{"compound": "low-density amorphous InGaZnO4 (5.53 g/cm³)", "system": "O atom (of a hydroxyl; neighbours Zn at 2.05 Å (which has 4 O), In at 2.16 Å (6 O), In at 2.57 Å (6 O); H at 0.968 Å; 0.97 Å from the defect) at interstitial H (charge +1; as a hydroxyl; nearest metals Zn at 2.4 Å, In at 2.6 Å, In at 2.7 Å, Ga at 2.9 Å and In at 3.4 Å), broadening = 1 eV, energy calibrated to expt. ZnO peak", "method": "r²SCAN with half a core hole", "remark": "not checked against measurements; a learned potential made the glass; includes a lasting rearrangement of the glass", "cross section at the 1st of 3 maxima in the O K-edge NEXAFS spectrum [Mb]": 1.12, "σ_peak (O K-edge, 2nd of 3 peaks) [Mb]": 0.79, "O K-edge absorption cross section at the 3rd of 3 peaks [Mb]": 0.96}
{"compound": "amorphous ternary oxide containing indium and zinc in a mole ratio of 5 to 1", "system": "O atom (neighbours In at 2.07 Å (which has 6 O), In at 2.07 Å (5 O), In at 2.11 Å (6 O)), defect-free, melt-quenched sample 1, broadened by 1 eV, energy scale aligned to the experimental peak of ZnO", "method": "r²SCAN with a full core hole", "remark": "not checked against measurements; a learned potential made the glass", "cross section at the 1st of 3 maxima in the O K-edge NEXAFS spectrum [Mb]": 1.14, "σ_peak (O K-edge, 2nd of 3 peaks) [Mb]": 0.66, "O K-edge absorption cross section at the 3rd of 3 peaks [Mb]": 0.51}
{"compound": "amorphous oxide with a metal composition of In:Ga:Zn = 5:1:3", "system": "O atom (neighbours Zn at 1.89 Å (which has 4 O), Zn at 2.01 Å (4 O), Zn at 2.02 Å (4 O), In at 2.31 Å (5 O); 3.3 Å from the defect) at an O vacancy (charge +2; the missing O was bonded to 2 In and 2 Zn; nearest metals In at 2.1 Å, Zn at 2.4 Å, In at 2.5 Å, Zn at 2.7 Å and Zn at 2.9 Å), broadening = 1 eV, energy calibrated to expt. ZnO peak", "method": "r²SCAN with a full core hole", "remark": "not checked against measurements; a learned potential made the glass; includes a lasting rearrangement of the glass", "cross section at the 1st of 3 maxima in the O K-edge NEXAFS spectrum [Mb]": 1.18, "σ_peak (O K-edge, 2nd of 3 peaks) [Mb]": 0.87, "O K-edge absorption cross section at the 3rd of 3 peaks [Mb]": 0.56}
{"compound": "amorphous oxide with a metal composition of In:Ga:Zn = 2:1:3", "system": "O atom (neighbours Zn at 1.87 Å (which has 3 O), Zn at 1.98 Å (4 O), Zn at 2.04 Å (4 O), Zn at 2.07 Å (5 O); 2.93 Å from the defect) at an O vacancy (charge +2; the missing O was bonded to 2 Ga and 1 Zn; nearest metals Ga at 1.4 Å, Zn at 2.2 Å, Ga at 2.5 Å, Zn at 2.7 Å and Zn at 2.8 Å), broadening = 1 eV, energy calibrated to expt. ZnO peak", "method": "r²SCAN with a full core hole", "remark": "not checked against measurements; a learned potential made the glass; includes a lasting rearrangement of the glass", "cross section at the 1st of 3 maxima in the O K-edge NEXAFS spectrum [Mb]": 1.01, "σ_peak (O K-edge, 2nd of 3 peaks) [Mb]": 1.09, "O K-edge absorption cross section at the 3rd of 3 peaks [Mb]": 0.51}
{"compound": "amorphous oxide with a metal composition of In:Ga:Zn = 5:1:6", "system": "O atom (neighbours Zn at 2.19 Å (which has 6 O), In at 2.19 Å (6 O), In at 2.22 Å (6 O), In at 2.27 Å (6 O)), defect-free, melt-quenched sample 7, broadened by 1 eV, energy scale aligned to the experimental peak of ZnO", "method": "r²SCAN with half a core hole", "remark": "not checked against measurements; a learned potential made the glass", "cross section at the 1st of 2 maxima in the O K-edge NEXAFS spectrum [Mb]": 1.09, "σ_peak (O K-edge, 2nd of 2 peaks) [Mb]": 1.09}
{"compound": "amorphous ternary oxide containing gallium and zinc in a mole ratio of 1 to 5", "system": "O atom (of a hydroxyl; neighbours Zn at 2.00 Å (which has 4 O), Zn at 2.11 Å (4 O), Zn at 2.14 Å (4 O); H at 0.972 Å; 0.97 Å from the defect) at interstitial H (charge +1; as a hydroxyl; nearest metals Zn at 2.4 Å, Zn at 2.5 Å, Zn at 2.5 Å, Zn at 2.6 Å and Zn at 2.6 Å), broadening = 1 eV, energy calibrated to expt. ZnO peak", "method": "r²SCAN with a full core hole", "remark": "not checked against measurements; a learned potential made the glass", "cross section at the 1st of 3 maxima in the O K-edge NEXAFS spectrum [Mb]": 1.12, "σ_peak (O K-edge, 2nd of 3 peaks) [Mb]": 1.28, "O K-edge absorption cross section at the 3rd of 3 peaks [Mb]": 0.39}
{"compound": "amorphous In-Ga-Zn oxide (In:Ga:Zn = 2:2:1)", "system": "O atom (neighbours Ga at 1.87 Å (which has 4 O), Zn at 1.97 Å (4 O), Zn at 2.07 Å (5 O), In at 2.36 Å (6 O)), defect-free, quenched sample 7, 1 eV broadening, energy scale calibrated to ZnO's measured peak", "method": "r²SCAN with a full core hole", "remark": "not checked against measurements; a learned potential made the glass", "O K-edge peak absorption cross section (single peak) [Mb]": 1.32}
{"compound": "amorphous In-Ga oxide (In:Ga = 2:1)", "system": "O atom (neighbours Ga at 1.82 Å (which has 4 O), In at 2.04 Å (5 O), In at 2.19 Å (6 O)), defect-free, quenched sample 4, 1 eV broadening, energy scale calibrated to ZnO's measured peak", "method": "LAK with a full core hole on r²SCAN geometries", "remark": "not checked against measurements; a learned potential made the glass", "cross section at the 1st of 3 maxima in the O K-edge NEXAFS spectrum [Mb]": 1.06, "σ_peak (O K-edge, 2nd of 3 peaks) [Mb]": 0.82, "O K-edge absorption cross section at the 3rd of 3 peaks [Mb]": 0.75}
{"compound": "amorphous ternary oxide containing gallium and zinc in a mole ratio of 2 to 1", "system": "O atom (neighbours Ga at 1.83 Å (which has 4 O), Ga at 1.85 Å (4 O), Zn at 1.97 Å (4 O); 3.06 Å from the defect) at an O vacancy (charge +2; the missing O was bonded to 3 Ga; nearest metals Ga at 2.7 Å, Ga at 2.7 Å, Ga at 3.3 Å, Zn at 3.3 Å and Ga at 3.3 Å), broadening = 1 eV, energy calibrated to expt. ZnO peak", "method": "r²SCAN with a full core hole", "remark": "not checked against measurements; a learned potential made the glass", "cross section at the 1st of 4 maxima in the O K-edge NEXAFS spectrum [Mb]": 1.17, "σ_peak (O K-edge, 2nd of 4 peaks) [Mb]": 0.41, "O K-edge absorption cross section at the 3rd of 4 peaks [Mb]": 0.42, "O K-edge absorption cross section at the 4th of 4 peaks [Mb]": 0.42}
{"compound": "amorphous ternary oxide containing indium and gallium in a mole ratio of 1 to 5", "system": "O atom (neighbours Ga at 1.82 Å (which has 4 O), Ga at 1.97 Å (4 O), In at 2.10 Å (5 O); 2.28 Å from the defect) at an O vacancy (charge +2; the missing O was bonded to 1 In and 2 Ga; nearest metals Ga at 2.2 Å, In at 2.3 Å, Ga at 2.7 Å, Ga at 2.9 Å and Ga at 3.3 Å), broadening = 1 eV, energy calibrated to expt. ZnO peak", "method": "LAK with a full core hole on r²SCAN geometries", "remark": "not checked against measurements; a learned potential made the glass", "cross section at the 1st of 3 maxima in the O K-edge NEXAFS spectrum [Mb]": 0.26, "σ_peak (O K-edge, 2nd of 3 peaks) [Mb]": 1.08, "O K-edge absorption cross section at the 3rd of 3 peaks [Mb]": 0.79}
{"compound": "amorphous In-Ga-Zn oxide (In:Ga:Zn = 3:1:2)", "system": "O atom (neighbours Ga at 1.83 Å (which has 4 O), In at 2.11 Å (5 O), Zn at 2.18 Å (4 O), In at 2.33 Å (6 O); 1.65 Å from the defect) at an O vacancy (charge +2; the missing O was bonded to 1 In, 2 Ga and 1 Zn; nearest metals Zn at 2.2 Å, Ga at 2.3 Å, Ga at 2.4 Å, In at 2.5 Å and Zn at 3.4 Å), 1 eV broadening, energy scale calibrated to ZnO's measured peak", "method": "LAK with a full core hole on r²SCAN geometries", "remark": "not checked against measurements; a learned potential made the glass", "cross section at the 1st of 3 maxima in the O K-edge NEXAFS spectrum [Mb]": 0.99, "σ_peak (O K-edge, 2nd of 3 peaks) [Mb]": 0.93, "O K-edge absorption cross section at the 3rd of 3 peaks [Mb]": 0.41}
{"compound": "amorphous oxide with a metal composition of In:Ga:Zn = 10:1:1", "system": "O atom (neighbours Ga at 1.88 Å (which has 5 O), Zn at 1.93 Å (4 O), In at 2.13 Å (5 O); 1.88 Å from the defect) at an O vacancy (charge +2; the missing O was bonded to 2 In and 1 Zn; nearest metals Zn at 2.2 Å, In at 2.3 Å, In at 2.9 Å, Ga at 3.0 Å and In at 3.6 Å), broadening = 1 eV, energy calibrated to expt. ZnO peak", "method": "LAK with a full core hole on r²SCAN geometries", "remark": "not checked against measurements; a learned potential made the glass", "cross section at the 1st of 5 maxima in the O K-edge NEXAFS spectrum [Mb]": 1.19, "σ_peak (O K-edge, 2nd of 5 peaks) [Mb]": 0.72, "O K-edge absorption cross section at the 3rd of 5 peaks [Mb]": 0.51, "O K-edge absorption cross section at the 4th of 5 peaks [Mb]": 0.50, "O K-edge absorption cross section at the 5th of 5 peaks [Mb]": 0.42}
{"compound": "amorphous ternary oxide containing gallium and zinc in a mole ratio of 1 to 1", "system": "O atom (neighbours Ga at 1.84 Å (which has 4 O), Ga at 1.84 Å (4 O), Zn at 2.01 Å (4 O)), defect-free, melt-quenched sample 8, broadened by 1 eV, energy scale aligned to the experimental peak of ZnO", "method": "LAK with a full core hole on r²SCAN geometries", "remark": "not checked against measurements; a learned potential made the glass", "cross section at the 1st of 3 maxima in the O K-edge NEXAFS spectrum [Mb]": 1.00, "σ_peak (O K-edge, 2nd of 3 peaks) [Mb]": 1.18, "O K-edge absorption cross section at the 3rd of 3 peaks [Mb]": 0.35}
{"compound": "amorphous oxide with a metal composition of In:Ga:Zn = 1:4:1", "system": "mean spectrum of 8 random O atoms, defect-free, melt-quenched sample 6, broadened by 1 eV, energy scale aligned to the experimental peak of ZnO", "method": "LAK with a full core hole on r²SCAN geometries", "remark": "not checked against measurements; a learned potential made the glass", "O K-edge peak absorption cross section (single peak) [Mb]": 0.96}
{"compound": "amorphous oxide with a metal composition of In:Ga:Zn = 2:3:1", "system": "O atom (of a hydroxyl; neighbours Ga at 2.00 Å (which has 4 O), In at 2.28 Å (5 O), Zn at 2.37 Å (5 O); H at 0.974 Å; 0.97 Å from the defect) at interstitial H (charge +1; as a hydroxyl; nearest metals Ga at 2.4 Å, Zn at 2.8 Å, In at 2.8 Å, In at 3.4 Å and In at 3.5 Å), broadening = 1 eV, energy calibrated to expt. ZnO peak", "method": "LAK with a full core hole on r²SCAN geometries", "remark": "not checked against measurements; a learned potential made the glass", "O K-edge peak absorption cross section (single peak) [Mb]": 1.55}
{"compound": "amorphous ternary oxide containing indium and zinc in a mole ratio of 1 to 2", "system": "O atom (neighbours Zn at 1.94 Å (which has 4 O), Zn at 1.97 Å (4 O), Zn at 2.00 Å (4 O), In at 2.19 Å (4 O); 3.15 Å from the defect) at an O vacancy (charge 0; the missing O was bonded to 1 In and 3 Zn; nearest metals Zn at 1.6 Å, In at 1.6 Å, Zn at 2.2 Å, Zn at 2.8 Å and In at 3.3 Å), broadening = 1 eV, energy calibrated to expt. ZnO peak", "method": "r²SCAN with a full core hole", "remark": "not checked against measurements; a learned potential made the glass; it may ionize in a larger cell", "cross section at the 1st of 3 maxima in the O K-edge NEXAFS spectrum [Mb]": 1.01, "σ_peak (O K-edge, 2nd of 3 peaks) [Mb]": 0.82, "O K-edge absorption cross section at the 3rd of 3 peaks [Mb]": 0.81}
{"compound": "amorphous ternary oxide containing gallium and zinc in a mole ratio of 1 to 2", "system": "O atom (neighbours Ga at 1.83 Å (which has 4 O), Ga at 1.83 Å (4 O), Zn at 2.00 Å (5 O)), defect-free, melt-quenched sample 4, broadened by 1 eV, energy scale aligned to the experimental peak of ZnO", "method": "r²SCAN with a full core hole", "remark": "not checked against measurements; a learned potential made the glass", "cross section at the 1st of 2 maxima in the O K-edge NEXAFS spectrum [Mb]": 1.21, "σ_peak (O K-edge, 2nd of 2 peaks) [Mb]": 0.51}
{"compound": "amorphous In-Ga-Zn oxide (In:Ga:Zn = 4:2:3)", "system": "O atom (of a hydroxyl; neighbours In at 2.15 Å (which has 5 O), In at 2.34 Å (6 O), In at 2.52 Å (5 O); H at 0.978 Å; 0.98 Å from the defect) at interstitial H (charge +1; as a hydroxyl; nearest metals In at 2.6 Å, In at 2.7 Å, In at 2.8 Å, In at 2.9 Å and Ga at 3.1 Å), 1 eV broadening, energy scale calibrated to ZnO's measured peak", "method": "r²SCAN with a full core hole", "remark": "not checked against measurements; a learned potential made the glass", "cross section at the 1st of 2 maxima in the O K-edge NEXAFS spectrum [Mb]": 1.15, "σ_peak (O K-edge, 2nd of 2 peaks) [Mb]": 0.42}
{"compound": "amorphous ternary oxide containing indium and gallium in a mole ratio of 1 to 1", "system": "O atom (neighbours Ga at 1.99 Å (which has 5 O), In at 2.15 Å (5 O), In at 2.18 Å (6 O), In at 2.45 Å (5 O); 2.8 Å from the defect) at an O vacancy (charge +2; the missing O was bonded to 3 In; nearest metals In at 2.7 Å, In at 2.7 Å, Ga at 2.8 Å, In at 2.9 Å and In at 3.2 Å), broadening = 1 eV, energy calibrated to expt. ZnO peak", "method": "r²SCAN with half a core hole", "remark": "not checked against measurements; a learned potential made the glass", "cross section at the 1st of 3 maxima in the O K-edge NEXAFS spectrum [Mb]": 1.11, "σ_peak (O K-edge, 2nd of 3 peaks) [Mb]": 0.71, "O K-edge absorption cross section at the 3rd of 3 peaks [Mb]": 0.70}
{"compound": "amorphous oxide with a metal composition of In:Ga:Zn = 2:1:1", "system": "O atom (neighbours In at 2.05 Å (which has 4 O), In at 2.07 Å (5 O), In at 2.12 Å (5 O); 2.22 Å from the defect) at an O vacancy (charge +2; the missing O was bonded to 2 In and 2 Ga; nearest metals In at 2.2 Å, In at 2.5 Å, Ga at 2.5 Å, Ga at 2.6 Å and In at 3.0 Å), broadening = 1 eV, energy calibrated to expt. ZnO peak", "method": "LAK with a full core hole on r²SCAN geometries", "remark": "not checked against measurements; a learned potential made the glass; includes a lasting rearrangement of the glass", "cross section at the 1st of 3 maxima in the O K-edge NEXAFS spectrum [Mb]": 1.23, "σ_peak (O K-edge, 2nd of 3 peaks) [Mb]": 0.56, "O K-edge absorption cross section at the 3rd of 3 peaks [Mb]": 0.51}
{"compound": "amorphous oxide with a metal composition of In:Ga:Zn = 1:1:2", "system": "O atom (of a hydroxyl; neighbours Ga at 1.87 Å (which has 4 O), In at 2.16 Å (5 O); H at 1.006 Å; 1.01 Å from the defect) at interstitial H (charge +1; as a hydroxyl; nearest metals Ga at 2.5 Å, Zn at 2.6 Å, Ga at 2.7 Å, In at 2.7 Å and In at 2.8 Å), broadening = 1 eV, energy calibrated to expt. ZnO peak", "method": "r²SCAN with a full core hole", "remark": "not checked against measurements; a learned potential made the glass; includes a lasting rearrangement of the glass", "cross section at the 1st of 2 maxima in the O K-edge NEXAFS spectrum [Mb]": 0.78, "σ_peak (O K-edge, 2nd of 2 peaks) [Mb]": 1.64}
{"compound": "amorphous Ga-Zn oxide (Ga:Zn = 5:1)", "system": "O atom (of a hydroxyl; neighbours Ga at 1.87 Å (which has 5 O), Ga at 1.94 Å (5 O); H at 0.994 Å; 0.99 Å from the defect) at interstitial H (charge +1; as a hydroxyl; nearest metals Ga at 2.4 Å, Ga at 2.4 Å, Ga at 2.6 Å, Zn at 2.7 Å and Zn at 3.1 Å), 1 eV broadening, energy scale calibrated to ZnO's measured peak", "method": "r²SCAN with a full core hole", "remark": "not checked against measurements; a learned potential made the glass", "cross section at the 1st of 2 maxima in the O K-edge NEXAFS spectrum [Mb]": 0.98, "σ_peak (O K-edge, 2nd of 2 peaks) [Mb]": 1.39}
{"compound": "amorphous oxide with a metal composition of In:Ga:Zn = 1:2:1", "system": "O atom (neighbours Ga at 1.89 Å (which has 5 O), Ga at 1.89 Å (5 O), Zn at 1.98 Å (4 O)), defect-free, melt-quenched sample 8, broadened by 1 eV, energy scale aligned to the experimental peak of ZnO", "method": "r²SCAN with a full core hole", "remark": "not checked against measurements; a learned potential made the glass", "O K-edge peak absorption cross section (single peak) [Mb]": 1.37}
{"compound": "amorphous ternary oxide containing indium and gallium in a mole ratio of 1 to 2", "system": "O atom (neighbours Ga at 1.83 Å (which has 5 O), Ga at 1.90 Å (5 O), In at 2.23 Å (6 O)), defect-free, melt-quenched sample 8, broadened by 1 eV, energy scale aligned to the experimental peak of ZnO", "method": "r²SCAN with half a core hole", "remark": "not checked against measurements; a learned potential made the glass", "cross section at the 1st of 3 maxima in the O K-edge NEXAFS spectrum [Mb]": 0.81, "σ_peak (O K-edge, 2nd of 3 peaks) [Mb]": 1.04, "O K-edge absorption cross section at the 3rd of 3 peaks [Mb]": 1.31}
{"compound": "amorphous In-Zn oxide (In:Zn = 2:1)", "system": "O atom (neighbours Zn at 1.96 Å (which has 4 O), In at 2.18 Å (5 O), In at 2.19 Å (6 O), In at 2.20 Å (5 O); 2.42 Å from the defect) at an O vacancy (charge +2; the missing O was bonded to 2 In and 2 Zn; nearest metals Zn at 2.1 Å, In at 2.4 Å, Zn at 2.5 Å, In at 2.7 Å and In at 3.2 Å), 1 eV broadening, energy scale calibrated to ZnO's measured peak", "method": "LAK with a full core hole on r²SCAN geometries", "remark": "not checked against measurements; a learned potential made the glass", "cross section at the 1st of 4 maxima in the O K-edge NEXAFS spectrum [Mb]": 0.83, "σ_peak (O K-edge, 2nd of 4 peaks) [Mb]": 0.76, "O K-edge absorption cross section at the 3rd of 4 peaks [Mb]": 0.81, "O K-edge absorption cross section at the 4th of 4 peaks [Mb]": 0.47}
{"compound": "amorphous oxide with a metal composition of In:Ga:Zn = 3:2:1", "system": "O atom (neighbours In at 2.11 Å (which has 6 O), In at 2.16 Å (6 O), In at 2.21 Å (6 O), Zn at 2.22 Å (5 O)), defect-free, melt-quenched sample 6, broadened by 1 eV, energy scale aligned to the experimental peak of ZnO", "method": "r²SCAN with half a core hole", "remark": "not checked against measurements; a learned potential made the glass", "cross section at the 1st of 4 maxima in the O K-edge NEXAFS spectrum [Mb]": 1.15, "σ_peak (O K-edge, 2nd of 4 peaks) [Mb]": 0.83, "O K-edge absorption cross section at the 3rd of 4 peaks [Mb]": 0.84, "O K-edge absorption cross section at the 4th of 4 peaks [Mb]": 0.84}
{"compound": "amorphous oxide with a metal composition of In:Ga:Zn = 3:1:1", "system": "O atom (neighbours Zn at 2.10 Å (which has 4 O), In at 2.10 Å (5 O), In at 2.18 Å (5 O), In at 2.24 Å (6 O)), defect-free, melt-quenched sample 5, broadened by 1 eV, energy scale aligned to the experimental peak of ZnO", "method": "LAK with a full core hole on r²SCAN geometries", "remark": "not checked against measurements; a learned potential made the glass", "cross section at the 1st of 4 maxima in the O K-edge NEXAFS spectrum [Mb]": 0.96, "σ_peak (O K-edge, 2nd of 4 peaks) [Mb]": 0.67, "O K-edge absorption cross section at the 3rd of 4 peaks [Mb]": 0.68, "O K-edge absorption cross section at the 4th of 4 peaks [Mb]": 0.47}
{"compound": "amorphous oxide with a metal composition of In:Ga:Zn = 4:1:1", "system": "O atom (of a hydroxyl; neighbours Zn at 2.12 Å (which has 5 O), In at 2.18 Å (5 O), In at 2.34 Å (6 O); H at 0.987 Å; 0.99 Å from the defect) at interstitial H (charge +1; as a hydroxyl; nearest metals In at 2.5 Å, Zn at 2.5 Å, In at 2.6 Å, In at 2.8 Å and In at 3.0 Å), broadening = 1 eV, energy calibrated to expt. ZnO peak", "method": "r²SCAN with a full core hole", "remark": "not checked against measurements; a learned potential made the glass", "O K-edge peak absorption cross section (single peak) [Mb]": 1.50}